{"formula": "In2Ga2N3As", "sg": "P3m1", "xc": "PET-OMAD-S (machine-learned potential)", "mean atomic volume [Å3/atom]": 16.0}
{"formula": "Na2PbI4", "sg": "#65", "xc": "DFT-r2SCAN", "mean atomic volume [Å3/atom]": 38.9}
{"formula": "TaRuGe", "sg": "#187", "xc": "DFT (LDA)", "mean atomic volume [Å3/atom]": 14.8}
{"formula": "Ba2TlSbO6", "sg": "P4/mmm", "case": "P4/mmm order with 33% unlike pairs", "xc": "DFT-HSE06", "remark": "doubtful: it includes the strain energy of another functional's geometry", "ΔE relative to the Fm-3m configuration [meV atom⁻¹]": 72.87}
{"formula": "Hf2TiN", "sg": "#65", "case": "lattice parameters set to Hf2ZrN values", "xc": "DFT-r2SCAN", "density of states N(E) averaged over approximately EF ± 0.2 eV [states/eV per atom]": 0.568, "average electron speed at the Fermi level [10⁵ m/s]": 3.236}
{"formula": "HfVCo2B6", "sg": "#12", "xc": "DFT-HSE06", "computed band gap [eV]": 0.00}
{"formula": "Ba2Ni2Al", "sg": "#71", "xc": "MACE-MPA-0 (machine-learned potential)", "modulus of rigidity (Hill average) [GPa]": 11.66, "Young's modulus (Voigt–Reuss–Hill average) [GPa]": 30.39, "ν_VRH": 0.304, "polycrystalline longitudinal sound velocity [km/s]": 2.835, "vt (polycrystal) [km/s]": 1.506, "Debye temperature from elastic wave velocities [K]": 166.8}
{"formula": "Sn2VMo2S10", "sg": "#164", "xc": "rVV10", "cell parameter a [Å]": 3.492, "unit-cell parameter c [Å]": 28.99, "volumetric mass density [g cm⁻³]": 4.344, "average nearest-neighbor distance [Å]": 2.503}
{"formula": "Sb4SSe3Te2", "sg": "#160", "case": "(0001) plane strained biaxially by -2%", "xc": "r2SCAN+rVV10", "remark": "doubtful", "electron effective mass m* [mₑ]": 0.17}
{"formula": "Ti3Ru2Cu", "sg": "#139", "case": "ordering with I4/mmm symmetry, 56% of pairs unlike", "xc": "PET-OMAD-S (machine-learned potential)", "E_form [eV atom⁻¹]": -0.49}
{"formula": "chalcopyrite CuAlS2", "sg": "I-42d", "case": "+0.5% biaxial strain in the (001) plane", "xc": "DFT-HSE06", "electron effective mass m* [mₑ]": 0.30, "experimental value": "unstrained CuAlS2 (I-42d): electron mass = 0.12 m_e (single crystal, exciton reflectivity analysis)"}
{"formula": "CHF3", "sg": "#173", "case": "at 8 gigapascals", "xc": "r2SCAN+D3(BJ)", "remark": "doubtful: two programs disagree under rVV10", "electron effective mass m* [mₑ]": 2.41}
{"formula": "rhombohedral S", "sg": "#148", "xc": "DFT (LDA)", "remark": "doubtful: it relaxed to a cell whose proportions differ from the given one's by over 8%", "electron effective mass m* [mₑ]": 0.49}
{"formula": "cubic Pt3Al", "case": "(111) plane strained biaxially by -1%", "xc": "LAK", "density of states N(E) averaged over approximately EF ± 0.2 eV [states/eV per atom]": 0.665, "average electron speed at the Fermi level [10⁵ m/s]": 3.933, "E(ε) − E(0) [meV atom⁻¹]": 3.692, "mean in-plane stress (negative in compression) [GPa]": -4.011}
{"formula": "Ti5Mg3", "sg": "#65", "xc": "DFT (LDA)", "density of states N(E) averaged over approximately EF ± 0.2 eV [states/eV per atom]": 1.549}
{"formula": "Ti3CrB4", "sg": "#166", "case": "lattice parameters set to Ti3CrC4 values", "xc": "DFT-PBEsol", "average nearest-neighbor distance [Å]": 2.094, "average B-site bond length (6 nearest neighbors) [Å]": 2.112}
{"formula": "paramontroseite VO2", "case": "+2% uniaxial deformation along [001]", "xc": "PBEsol+DMFT", "highest long-lived on-site d-electron moment in the paramagnetic (PM) phase [Bohr magnetons]": 0.710, "largest equal-time local magnetic moment of any d shell [Bohr magnetons]": 1.585, "mass enhancement m*/m": 2.150}
{"formula": "ScSe3", "sg": "#63", "xc": "mBEEF", "density of states N(E) averaged over approximately EF ± 0.2 eV [states/eV per atom]": 0.154}
{"formula": "Ti3Si5C8", "sg": "#156", "xc": "r2SCAN+rVV10", "density of states N(E) averaged over approximately EF ± 0.4 eV [states/eV per atom]": 0.319, "DOS spin polarization near EF [%]": 16.95, "max. atomic spin moment ms [Bohr magnetons]": 0.557}
{"formula": "Y2SnTe4", "sg": "#8", "case": "at 0.5 gigapascals", "xc": "DFT-HSE06", "computed band gap [eV]": 1.06}
{"formula": "Gd3AlP3", "sg": "#64", "xc": "PBE+U", "net magnetic moment μ [μ_B/atom]": 3.12}
{"formula": "Zr3TaSn2", "sg": "#164", "xc": "TPSS", "computed band gap [eV]": 0.00}
{"formula": "Rb3CoH6", "sg": "#225", "xc": "MS2", "E_form [eV atom⁻¹]": -0.30}
{"formula": "Cd2Y4Au4ZnAgIn6", "sg": "Imm2", "xc": "DFT-HSE06", "density of states N(E) averaged over approximately EF ± 0.4 eV [states/eV per atom]": 0.254}